r²SCAN gives Cs2Sn2O3 [No. 62] a mass density of 4.71 g/cm^3, an energy above the lowest-energy combination of other phases of -68 meV/atom and a cohesive energy of 3.92 eV/atom. In experiments on it, the density is 4.84 g/cm³ (orthorhombic). r2SCAN+D4 predicts that LiZr3Te6 [P-3m1] has a mass density of 6.03 g/cm^3, an energy above the lowest-energy combination of other phases of 13 meV/atom and a DOS at EF of 0.34 per eV per atom. r2SCAN+rVV10 predicts that YNi2Ga [No. 194] has a mass density of 7.12 g/cm^3, an energy above the lowest-energy combination of other phases of 17 meV/atom, a cohesive energy of 4.85 eV/atom and a DOS at EF of 0.53 per eV per atom. r²SCAN gives In3CrO6 [R-3] a mass density of 6.69 g/cm^3, an energy above the lowest-energy combination of other phases of 17 meV/atom and a cohesive energy of 4.75 eV/atom. r2SCAN+rVV10 gives GeSeCl2 [No. 52] a mass density of 3.23 g/cm^3, an energy above the lowest-energy combination of other phases of 14 meV/atom and a cohesive energy of 3.17 eV/atom. r²SCAN predicts that ZnBeO2 [No. 33] has a mass density of 4.91 g/cm^3, an energy above the lowest-energy combination of other phases of 27 meV/atom and a cohesive energy of 5.02 eV/atom. r2SCAN+D4 predicts that Hf2AsTe2 [No. 166] has a mass density of 8.73 g/cm^3, an energy above the lowest-energy combination of other phases of -5 meV/atom and a DOS at EF of 0.28 per eV per atom. r²SCAN predicts that Tc5Co6Al [No. 65] has a mass density of 9.46 g/cm^3, an energy above the lowest-energy combination of other phases of 168 meV/atom, a cohesive energy of 5.22 eV/atom and a DOS at EF of 0.78 per eV per atom.